compound & case & method & remark & fraction of the band's vibrational character from the assigned motion [%] \\
\hline
low-cristobalite SiO$_{2}$(101) (single-silanol coverage: 4.9 nm⁻²) & band of the rock of CH3 bonded to N (the 2nd highest in wavenumber of 4 such; one mode per cell) at the reacting site after the step Hf-O-H* + SiH(NMe2)3 → Hf-O-SiH(NMe2)2* + HNMe2 (earlier: HfCl4 binds at O-H and loses Cl as HCl, then H2O replaces the grafted group's Cl with OH, releasing HCl (three times)), simulation cell of 1.6 nm² & r2SCAN+rVV10 & the product may have lower forms & 70 \\